Ac1 Na2 Sc1 Se4 [P2/m, No. 10] | SevenNet-0 (machine-learned potential) | shear modulus (Hill average) 18.80 GPa | Young's modulus (Hill average) 48.10 GPa | Poisson's ratio (Hill average) 0.279 | longitudinal speed of sound in a polycrystal 3.583 km/s | transverse speed of sound in a polycrystal 1.983 km/s | elastic Debye temperature 217.9 K
AgCd2InS4 [I-42m], -3% biaxial strain in the (001) plane | PBEsol | lowest optical phonon at the zone centre (negative if imaginary) 40.67 cm⁻¹
Co1 P1 Rh1 [F-43m, No. 216] | PBEsol (remark: without LO-TO splitting) | highest zone-center phonon 374 cm-1
laitakarite (Bi4Se2S), at 4.5 GPa | LDA | lowest optical phonon at the zone centre (negative if imaginary) 40.10 cm⁻¹